Calculated properties

| compound | case | method | C_Q(⁶⁹Ga) [MHz] | spin-up minus spin-down electron count in the atom's Voronoi cell [electrons] |
|---|---|---|---|---|
| gallium(III) nitride (GaN) | Cd_Ga-Cd_Ga, charge -1, spin 1/2, about Cs symmetry, nucleus: Ga with 4 N at 1.92 to 1.96 Å, 4.59 Å from the atom with the most spin, mean of 2 alike | r2SCAN on HSE06 geometries | -8.39 | 0.000 |